{"formula": "H interstitial in amorphous InGaZnO₄", "case": "168-atom supercell, sample 2", "xc": "HSE06", "remark": "a learned potential made the glass; the activation energy is too high, to judge by measurements", "long-range migration barrier from the deepest site (charge +1) [eV]": 1.17}